DFT results

| compound | method | result |
|---|---|---|
| Sb2Se3(101) on top of Mg3P2(110) | r2SCAN+rVV10 | work of separation 0.58 J/m²; shortest distance across 2.28 Å; interface dipole 0.65 eV |
| V2AlC(0001) on top of Sb2Te(0001) | r2SCAN+rVV10 | work of separation 2.01 J/m²; shortest distance across 2.54 Å; contact potential 0.57 eV |
| rhombohedral MoS2(0001) on top of MgF2(101) | r2SCAN+rVV10 | work of separation 0.29 J/m²; shortest distance across 2.99 Å; interface dipole -0.10 eV |
| Ba2PbO4(001) on top of tetragonal GeO2(100) | r2SCAN+rVV10 | work of separation 0.55 J/m²; shortest distance across 2.75 Å; interface dipole -1.60 eV |